DFT results

T2-Al2MgC2 in P-3m1, trigonal / revTPSS (remark: doubtful: it includes the strain energy of another functional's geometry) / ΔHf: -0.19 eV atom⁻¹
Mn3V2Ti in P4/mmm, tetragonal / DFT (r2SCAN) (remark: doubtful) / atomic volume: 13.5 Å^3/atom